Formula & Space group & System & Functional & Remark & Result \\
\hline
V2MoSi & P42/mmc & neutral vacancy on the Mo sublattice (v_Mo), 32 atoms per supercell & PBEsol & doubtful: the average over energy may be far from the value at the Fermi level itself, and can even change the other way & DOS within ~0.4 eV of EF 0.819 states/eV per atom \\
NbMoNi2Al4 & P-4m2 & - & vdW-DF-cx & - & DOS within ~0.4 eV of EF 0.851 states/eV per atom \\
ZrTi3V2Si6 & Pm & neutral Si-on-Ti antisite defect (Si_Ti) (next to 8 Si and 4 Ti), 24 atoms per supercell & HSE06 & - & DOS within ~0.4 eV of EF 0.470 states/eV per atom \\
LiMgInO3 & Imm2 & (010) slab, thickness t = 4.3 Å & HSE06 & - & calculated smallest direct gap 3.504 eV \\
In2HfO5 & Cmcm & - & PBEsol & - & lowest q = 0 optical phonon frequency ν_opt (minus sign if imaginary) 74.65 cm⁻¹ \\
C3NH5Br & - & two-dimensional crystal & SCAN & - & VBM depth below vacuum 7.0 eV \\
Ti3ZnN & P63/mmc & - & r2SCAN+D3(BJ)-ATM & - & DOS within ~0.4 eV of EF 0.435 states/eV per atom \\
Hf2CoAl8 & Cmmm & In incorporated on the Al sublattice (In_Al) (site 1 of 3), site fraction 1/24 & PBEsol & - & substitution energy 0.6 eV \\
Hf2O & Pnnm & - & WC & doubtful: it includes the strain energy of another functional's geometry & formation enthalpy -1.8 eV atom⁻¹ \\
CsVSe2 & C2/c & (001) slab, thickness t = 8.0 Å & PBEsol & - & CBM depth below vacuum 3.8 eV \\
Ba2MgF6 & I4/mmm & (100) slab, thickness t = 8.0 Å & optPBE-vdW & - & VBM depth below vacuum 7.5 eV \\
BaCa3Pd & Pm-3m & neutral Pd vacancy, 40-atom cell & HSE06 & - & DOS within ~0.4 eV of EF 0.762 states/eV per atom \\